crystal & symmetry & case & functional & low-frequency dielectric constant \\
\hline
YSeO3F & P21/m & +1.5% uniaxial strain along [100] & r2SCAN meta-GGA & 7.5 \\